## RhPt₃ in Pm3̄m, +2.4% (001) biaxial strain, out-of-plane dimension fixed
r2SCAN-L results
density of electronic states g(E) within roughly 0.2 eV on either side of the Fermi level: 2.007 states/eV per atom
Fermi-surface average of vF: 3.030 10⁵ m/s
E_strained − E_unstrained: 26.06 meV/atom
average in-plane stress (tensile positive): 10.89 GPa

## BaIr₂Tl₅ in Immm, under 3 GPa pressure
DFT-r2SCAN results
density of electronic states g(E) within roughly 0.2 eV on either side of the Fermi level: 0.435 states/eV per atom

## ZnTe in P6₃/mmc
rSCAN results
density of electronic states g(E) within roughly 0.2 eV on either side of the Fermi level: 0.269 states/eV per atom
Fermi-surface average of vF: 4.954 10⁵ m/s

## VZrPtS₆ in P3m1, fixed HfZrPtS₆ cell
DFT (LDA) results
density of electronic states g(E) within roughly 0.2 eV on either side of the Fermi level: 0.394 states/eV per atom
spin polarization near the Fermi level: 77.60 %
maximum local spin moment: 1.180 Bohr magnetons

## Y8ON in C2, +3% biaxial strain in the (010) plane
AM05 results
density of electronic states g(E) within roughly 0.2 eV on either side of the Fermi level: 1.428 states/eV per atom

## WMo3VC5 in Amm2
MS-PBEl results
density of electronic states g(E) within roughly 0.2 eV on either side of the Fermi level: 0.383 states/eV per atom

## Hf₂TaPdSi₄ in Pmm2
DFT-PBEsol results
density of electronic states g(E) within roughly 0.2 eV on either side of the Fermi level: 0.538 states/eV per atom

## Cu3AsS4 in P-43m, +1% uniaxial strain along [001]
MS-B86bl results
density of electronic states g(E) within roughly 0.2 eV on either side of the Fermi level: 0.309 states/eV per atom
E_strained − E_unstrained: 0.272 meV/atom
uniaxial stress (tension positive): 0.694 GPa

## Mn2Ru3Pt2Ni3 in P4/mmm
AM05 results
density of electronic states g(E) within roughly 0.2 eV on either side of the Fermi level: 1.267 states/eV per atom
spin polarization near the Fermi level: -0.84 %
maximum local spin moment: 2.755 Bohr magnetons

## PrTiGe in P4/nmm, +1.6% biaxial strain in the (100) plane
DFT-PBEsol results
remark: doubtful
density of electronic states g(E) within roughly 0.2 eV on either side of the Fermi level: 3.455 states/eV per atom
spin polarization near the Fermi level: 70.55 %

## CrMo₃C₂N₂ in P3m1
DFT-PBEsol results
density of electronic states g(E) within roughly 0.2 eV on either side of the Fermi level: 0.373 states/eV per atom
polycrystalline shear modulus in the Voigt-Reuss-Hill approximation: 254.7 GPa
Young's modulus (Voigt–Reuss–Hill average): 622.2 GPa
C11: 648.3 GPa
C12: 190.3 GPa
C13: 215.4 GPa

## TiCu₂Al in P6₃/mmc
r2SCAN-L results
density of electronic states g(E) within roughly 0.2 eV on either side of the Fermi level: 0.449 states/eV per atom

## Ta₈Si in I4/mmm
DFT-HSE06 results
density of electronic states g(E) within roughly 0.2 eV on either side of the Fermi level: 0.606 states/eV per atom

## Mg₂Ir₃Ga in R3̄m, fixed Mg₂Co₃Ga cell
DFT-PBEsol results
density of electronic states g(E) within roughly 0.2 eV on either side of the Fermi level: 1.009 states/eV per atom
polycrystalline shear modulus in the Voigt-Reuss-Hill approximation: 76.20 GPa
Young's modulus (Voigt–Reuss–Hill average): 213.9 GPa
C11: 594.6 GPa
C12: 451.8 GPa
C13: 235.2 GPa

## Y₂Co₂CIn₂ in C2/m, under 5 GPa pressure
MGGAC results
density of electronic states g(E) within roughly 0.2 eV on either side of the Fermi level: 0.563 states/eV per atom

## Hf₂Ti₂MoIr₃ in I4̄m2, +1% (001) biaxial strain
DFT-PBEsol results
remark: doubtful: the average over energy may be far from the value at the Fermi level itself, and can even change the other way
density of electronic states g(E) within roughly 0.2 eV on either side of the Fermi level: 0.479 states/eV per atom

## B₄N₂PSb in Cm, -1% (100) biaxial strain
DFT (LDA) results
density of electronic states g(E) within roughly 0.2 eV on either side of the Fermi level: 0.127 states/eV per atom

## CaTiIrAl in P4/nmm, -1.5% (110) biaxial strain, out-of-plane dimension fixed
DFT-r2SCAN results
remark: doubtful: the average over energy may be far from the value at the Fermi level itself, and can even change the other way
density of electronic states g(E) within roughly 0.2 eV on either side of the Fermi level: 0.251 states/eV per atom

## CoGe2 in I4/mmm
DFT-HSE06 results
density of electronic states g(E) within roughly 0.2 eV on either side of the Fermi level: 0.389 states/eV per atom
Fermi-surface average of vF: 7.202 10⁵ m/s
polycrystalline shear modulus in the Voigt-Reuss-Hill approximation: 42.58 GPa
Young's modulus (Voigt–Reuss–Hill average): 115.8 GPa
total energy with respect to the I4/mcm structure: 320.5 meV/atom
polycrystalline Poisson's ratio ν (Hill average): 0.359

## Ti2Se in P63/mmc, on the lattice of Hf2Se
DFT-r2SCAN results
density of electronic states g(E) within roughly 0.2 eV on either side of the Fermi level: 0.891 states/eV per atom
polycrystalline shear modulus in the Voigt-Reuss-Hill approximation: 44.91 GPa
Young's modulus (Voigt–Reuss–Hill average): 104.2 GPa
C11: 98.28 GPa
C12: 27.35 GPa
C13: 15.14 GPa

## WMnFeAl in F4̄3m
DFT (LDA) results
density of electronic states g(E) within roughly 0.2 eV on either side of the Fermi level: 0.265 states/eV per atom
Fermi-surface average of vF: 2.221 10⁵ m/s

## TaNi₇ in C2/m
WC results
density of electronic states g(E) within roughly 0.2 eV on either side of the Fermi level: 1.304 states/eV per atom
spin polarization near the Fermi level: -20.72 %
maximum local spin moment: 0.240 Bohr magnetons

## Zr₃AlN in Cmcm, under uniaxial strain of +3% in the [010] direction, other dimensions fixed
DFT-r2SCAN results
density of electronic states g(E) within roughly 0.2 eV on either side of the Fermi level: 0.536 states/eV per atom
E_strained − E_unstrained: 10.14 meV/atom
uniaxial stress (tension positive): 5.931 GPa

## WTiS2Se2 in P-6m2, -2.4% biaxial strain in the (0001) plane
rev-vdW-DF2 results
remark: doubtful: the average over energy may be far from the value at the Fermi level itself, and can even change the other way
density of electronic states g(E) within roughly 0.2 eV on either side of the Fermi level: 0.367 states/eV per atom

## AlB4NP4 in R3m, at 5 GPa
DFT-PBEsol results
density of electronic states g(E) within roughly 0.2 eV on either side of the Fermi level: 0.191 states/eV per atom

## VRh in P4/mmm
DFT-HSE06 results
density of electronic states g(E) within roughly 0.2 eV on either side of the Fermi level: 0.643 states/eV per atom
Fermi-surface average of vF: 7.526 10⁵ m/s

## ZrHf2S in Cmcm
DFT-HSE06 results
density of electronic states g(E) within roughly 0.2 eV on either side of the Fermi level: 0.365 states/eV per atom
polycrystalline shear modulus in the Voigt-Reuss-Hill approximation: 64.59 GPa
Young's modulus (Voigt–Reuss–Hill average): 166.2 GPa
polycrystalline Poisson's ratio ν (Hill average): 0.287
longitudinal sound speed in the polycrystalline material: 4.540 km s⁻¹
polycrystalline shear wave velocity: 2.482 km s⁻¹

## Fe₅Al₃ in Cmmm, -0.75% axial strain in the [001] direction
DFT (LDA) results
density of electronic states g(E) within roughly 0.2 eV on either side of the Fermi level: 0.913 states/eV per atom
spin polarization near the Fermi level: -31.70 %
maximum local spin moment: 1.933 Bohr magnetons
E_strained − E_unstrained: 0.622 meV/atom
uniaxial stress (tension positive): -2.616 GPa

## InBi in P6̄m2, -2% axial strain in the [0001] direction
WC results
remark: doubtful: the k-mesh, or the interpolation on it, may be too coarse
density of electronic states g(E) within roughly 0.2 eV on either side of the Fermi level: 0.561 states/eV per atom

## WC-type RuB
AM05 results
density of electronic states g(E) within roughly 0.2 eV on either side of the Fermi level: 0.282 states/eV per atom
Fermi-surface average of vF: 6.508 10⁵ m/s

## Na₂FeH₄ in I4/mmm
DFT-PBEsol results
density of electronic states g(E) within roughly 0.2 eV on either side of the Fermi level: 0.480 states/eV per atom
spin polarization near the Fermi level: -80.61 %
polycrystalline shear modulus in the Voigt-Reuss-Hill approximation: 34.57 GPa
Young's modulus (Voigt–Reuss–Hill average): 80.06 GPa
C13: 17.13 GPa
C33: 75.52 GPa

## Sc₃CoAl₃Ge₂ in P6̄2m
DFT-HSE06 results
density of electronic states g(E) within roughly 0.2 eV on either side of the Fermi level: 0.222 states/eV per atom